Simulation summary

gaseous MgCp(tBu) (name: (tert-butyl)(cyclopentadienyl)magnesium) was studied in ωB97M-V//ωB97X-D3(BJ) (remark: the ion is at best metastable), where its proportion of Mg 3s character in the extra electron's orbital in the optimised anion structure equals 46 %, its proportion of C 2p character in the extra electron's orbital in the optimised anion structure equals 10 %, its proportion of C 2s character in the extra electron's orbital in the optimised anion structure equals 5 %, its contribution from outside the free atoms' occupied shells to the extra electron's orbital in the optimised anion equals 38 % and its RMS orbital radius of the additional electron in the relaxed negative ion equals 3.1 Å.